DFT results

formula  space group  theory  remark  result
tetragonal MnCo2CuN  #123  PBEsol+DMFT  -  largest lasting moment of a d shell in the paramagnet 3.295 μB; largest instantaneous moment of a d shell 3.507 μB
trigonal ScAl2Si2  #164  PBEsol  without LO-TO splitting  highest zone-center phonon 392 cm⁻¹